DFT results

HgAg2GeSSe3 [Cm], +1% biaxial (001) strain at constant perpendicular cell length; r²SCAN; softest optical mode frequency at q = 0 (negative if unstable) 20.47 cm^-1